Calculated properties

The (111) surface of LaH3 (Fm-3m) (another cut) was studied in DFT-PBE, where its E_surf equals 0.90 J/m^2. Within DFT-r2SCAN, RhIrGa₂ (No. 225) is found to have a ρ of 13.15 g/cm^3, a decomposition energy (negative if stable) of -2 meV per atom, an E_coh of 5.13 eV per atom and a DOS(E_F) of 0.39 per eV per atom. Within DFT-r2SCAN, NaSb(BO₃)₂ (No. 148) is found to have a calculated band gap E_g of 4.49 eV. Si: silicon with 3 C and 2 N added, structure 7a8fad was studied in PBEsol, where its energy relative to the starting structure equals -3.77 eV. Within r2SCAN+rVV10, ThO(100) (No. 225) is found to have an E_vac − E_F of 3.09 eV. D03 LaMg₃ was studied in DFT-r2SCAN, where its ρ equals 3.33 g/cm^3, its decomposition energy (negative if stable) equals -24 meV per atom, its E_coh equals 2.42 eV per atom and its DOS(E_F) equals 0.47 per eV per atom. BaLa₂Au₃Si₃(101̄3) (No. 187) was studied in DFT-PBE, where its E_surf equals 0.83 J/m^2. Within DFT-r2SCAN, Cs₃MgH₅ (No. 123) is found to have a total magnetic moment per atom of 0.00 μ_B/atom. Within DFT-PBE, NbRh₃(111) (No. 221) is found to have an E_surf of 2.31 J/m^2. Within DFT-r2SCAN, Er₂MgCo₂ (No. 65) (remark: 4f moments left out) is found to have a site magnetic moment (max.) of 1.49 μ_B, a saturation magnetisation μ_0M_s of 0.00 T, a magnitude of the spin polarization at the Fermi level of 0.0 % and a FM stabilisation energy against the most favourable competing order of -36 meV per magnetic atom. Within DFT-r2SCAN, wurtz-stannite Ag₂CdGeS₄ is found to have a total magnetic moment per atom of 0.00 μ_B/atom. InOBr(001) (No. 59) was studied in r2SCAN+rVV10, where its E_surf equals 0.11 J/m^2. rhombohedral Pb₂ScNbO₆ (No. 146) was studied in DFT-r2SCAN, where its total magnetic moment per atom equals 0.00 μ_B/atom. SrBi₂O₆ (No. 162) was studied in G0W0 with the Bethe-Salpeter equation (from r2SCAN) (remark: estimated for the indirect exciton, with the direct one at 2.87 eV), where its calculated E_g^opt (G0W0+BSE) equals 2.67 eV. In experiments on it, the optical gap is 2.0 eV (diffuse reflectance). Within PBE bands corrected to HSE06 with PBE electron-phonon scattering, in energy-diffusion and device equations, a 2H-AlGaN₂ film 20 microns thick doped at 2.2 x 10^16 cm^-3 is found to have an electrical breakdown voltage of 1730 V and a critical breakdown field of 3.98 MV/cm. CsLaCdSe₃ (No. 63) was studied in GW (G0W0@r2SCAN), where its calculated band gap E_g equals 3.46 eV. LaThPbSb (No. 123) was studied in DFT-r2SCAN, where its ρ equals 8.48 g/cm^3, its decomposition energy (negative if stable) equals 39 meV per atom, its E_coh equals 4.78 eV per atom and its DOS(E_F) equals 0.29 per eV per atom. Within DFT-r2SCAN, SrIr₂ (No. 227) is found to have a site magnetic moment (max.) of 0.26 μ_B, a saturation magnetisation μ_0M_s of 0.10 T, a magnitude of the spin polarization at the Fermi level of 4 % and a FM stabilisation energy against the most favourable competing order of 6 meV per magnetic atom. Mg₂Au(103) (No. 62) was studied in DFT-r2SCAN, where its E_surf equals 0.96 J/m^2. Within DFT-HSE06, Li₂PdCl₆ (No. 12) is found to have a calculated direct band gap of 2.89 eV. Within DFT-r2SCAN, Nb₄FeP (No. 124) is found to have a cell volume per atom of 15.8 Å³ per atom. Within RPBE, ThRhSbN(001) (No. 129) (remark: on the Th side of (001), nearest to N and Th) is found to have a DFT-RPBE N₂ dissociation barrier starting from the gas-phase molecule of 2.76 eV, an activation barrier E_a for N₂(ads) dissociation calculated with the RPBE functional of 3.02 eV, an E_TS for N₂ dissociation in RPBE of 2.76 eV and an E_ads(dissociated N₂, adjacent fragments, RPBE) of 1.77 eV. GaN: GaN with 1 F, 1 Mg and 2 H added, and 1 Ga and 1 N removed, in charge state +1, structure 4b3dda was studied in DFT-r2SCAN, where its energy relative to the starting structure equals -2.16 eV. The (11-20) surface of BaGaSi (P-6m2) was studied in r2SCAN+rVV10, where its E_surf equals 0.92 J/m^2.